Calculated properties

## rhombohedral HgFr$_4$P$_2$ in R$\bar{3}$m
DFT (r2SCAN) results
Debye characteristic temperature from elastic data: 93.36 K

## monoclinic Cs$_2$H$_2$Te in C2/c
DFT (PBEsol) results
Debye characteristic temperature from elastic data: 100.2 K